Calculated properties

Formula & Space group & Case & Functional & Remark & Result \\
\hline
AgCu$_2$TiS$_4$ (silver copper titanium sulfide) & #121 & Cl dopant on a S site ($\mathrm{Cl_{S}}$), site fraction 1/16 & HSE06 & - & near-Fermi-level density of states (DOS, window half-width ≈ 0.4 eV) 0.473 states/eV per atom \\
La-Pt-Cu compound LaPtCu$_4$ & #216 & Zn dopant on a Pt site ($\mathrm{Zn_{Pt}}$), site fraction 1/4 & MS1 & - & near-Fermi-level density of states (DOS, window half-width ≈ 0.4 eV) 0.456 states/eV per atom \\
Nb$_2$TiC$_3$ (niobium titanium carbide) & #12 & neutral Ti-on-Nb antisite defect ($\mathrm{Ti_{Nb}}$) (site 2 of 3), periodic cell with 36 atoms & TM & - & near-Fermi-level density of states (DOS, window half-width ≈ 0.4 eV) 0.332 states/eV per atom \\
Al (aluminium) & #139 & substitutional Au impurity ($\mathrm{Au_{Al}}$), site fraction 1/36 & r2SCAN+SOC & - & near-Fermi-level density of states (DOS, window half-width ≈ 0.4 eV) 0.351 states/eV per atom \\
Zr$_4$NiS$_8$ (zirconium nickel sulfide) & #12 & neutral C interstitial ($\mathrm{C_{i}}$), periodic cell with 26 atoms & BLYP & - & near-Fermi-level density of states (DOS, window half-width ≈ 0.4 eV) 0.385 states/eV per atom \\
Ti$_2$Rh$_6$B (titanium rhodium boride) & #225 & - & r²SCAN & - & near-Fermi-level density of states (DOS, window half-width ≈ 0.4 eV) 0.528 states/eV per atom \\
Pd3Pb2Se2 & R-3m & neutral Se vacancy, 28-atom cell & HSE06 & - & near-Fermi-level density of states (DOS, window half-width ≈ 0.4 eV) 0.263 states/eV per atom \\
Rh-In compound Rh$_3$In$_4$ & #166 & neutral vacancy on the In sublattice ($\mathrm{V_{In}}$) (7-fold site), periodic cell with 28 atoms & r²SCAN & - & near-Fermi-level density of states (DOS, window half-width ≈ 0.4 eV) 0.507 states/eV per atom \\
Hf$_2$TiNi$_4$Ge$_4$ (hafnium titanium nickel germanide) & #71 & - & HSE06 & - & near-Fermi-level density of states (DOS, window half-width ≈ 0.4 eV) 0.264 states/eV per atom \\
Ba-Mg-Rh-Cu compound Ba$_4$Mg$_2$RhCu & #187 & Ag dopant on a Cu site ($\mathrm{Ag_{Cu}}$), site fraction 1/4 & HSE06 & - & near-Fermi-level density of states (DOS, window half-width ≈ 0.4 eV) 0.706 states/eV per atom \\
Zr-Pt-Al compound ZrPt$_3$Al$_2$ & #194 & Zn dopant on an Al site ($\mathrm{Zn_{Al}}$), site fraction 1/12 & LDA & - & near-Fermi-level density of states (DOS, window half-width ≈ 0.4 eV) 0.403 states/eV per atom \\
Ta$_2$TiSi$_3$C$_6$ & #156 & - & SG4 & - & near-Fermi-level density of states (DOS, window half-width ≈ 0.4 eV) 0.307 states/eV per atom \\
Mn-Pt-Ni compound Mn$_2$PtNi$_9$ & #65 & neutral Pt-on-Ni antisite defect ($\mathrm{Pt_{Ni}}$) (site 4 of 4), periodic cell with 24 atoms & PBEsol & - & near-Fermi-level density of states (DOS, window half-width ≈ 0.4 eV) 1.337 states/eV per atom; near-E$_F$ spin polarization -7.86 %; total spin magnetic moment of the cell 21.76 μ_B; maximum spin magnetic moment on a single atom 3.095 μ_B \\
Heusler TaCo$_2$Al & - & Ni dopant on an Al site ($\mathrm{Ni_{Al}}$), site fraction 1/8 & PBEsol & - & near-Fermi-level density of states (DOS, window half-width ≈ 0.4 eV) 0.609 states/eV per atom; near-E$_F$ spin polarization 13.39 %; total spin magnetic moment of the cell 12.55 μ_B; maximum spin magnetic moment on a single atom 0.879 μ_B \\
Ir-In compound IrIn$_3$ & #62 & (100) surface plane, 11.2 Å thick film & r2SCAN+D3(BJ)-ATM & - & near-Fermi-level density of states (DOS, window half-width ≈ 0.4 eV) 0.446 states/eV per atom \\
h-TiAl$_2$ & - & Ag dopant on a Ti site ($\mathrm{Ag_{Ti}}$), 12.5% Ag substitution & HSE06 & - & near-Fermi-level density of states (DOS, window half-width ≈ 0.4 eV) 0.322 states/eV per atom \\
LuCu$_6$O$_8$ (lutetium copper oxide) & #225 & Ag dopant on a Cu site ($\mathrm{Ag_{Cu}}$), 16.7% Ag substitution & LDA+U & - & near-Fermi-level density of states (DOS, window half-width ≈ 0.4 eV) 0.425 states/eV per atom \\
Ir-Al compound IrAl$_3$ & #194 & Co dopant on an Al site ($\mathrm{Co_{Al}}$) (11-fold site), 16.7% Co substitution & PBEsol & - & near-Fermi-level density of states (DOS, window half-width ≈ 0.4 eV) 0.530 states/eV per atom \\
Pt2B & Fddd & - & r2SCAN-L & - & near-Fermi-level density of states (DOS, window half-width ≈ 0.4 eV) 0.295 states/eV per atom \\
Pt-Pd-Bi compound PtPd$_3$Bi$_8$ & #148 & - & optPBE-vdW & - & near-Fermi-level density of states (DOS, window half-width ≈ 0.4 eV) 0.471 states/eV per atom \\
Ru-Ni-Cu-Al compound RuNiCu$_8$Al$_2$ & #156 & - & PBEsol & - & near-Fermi-level density of states (DOS, window half-width ≈ 0.4 eV) 0.563 states/eV per atom \\
Ti$_7$Nb$_3$Ga$_3$Sb$_3$ (titanium niobium gallium antimonide) & #189 & - & HSEsol & doubtful: the average over energy may be far from the value at the Fermi level itself, and can even change the other way & near-Fermi-level density of states (DOS, window half-width ≈ 0.4 eV) 0.590 states/eV per atom \\
Mg-La-Al compound MgLa$_2$Al & #123 & Si dopant on an Al site ($\mathrm{Si_{Al}}$), site fraction 1/8 & r²SCAN & - & near-Fermi-level density of states (DOS, window half-width ≈ 0.4 eV) 0.767 states/eV per atom \\
Cu-In-Ga compound Cu$_6$InGa & #187 & neutral vacancy on the Cu sublattice ($\mathrm{V_{Cu}}$) (site 2 of 2), periodic cell with 24 atoms & r2SCAN+SOC & - & near-Fermi-level density of states (DOS, window half-width ≈ 0.4 eV) 0.313 states/eV per atom \\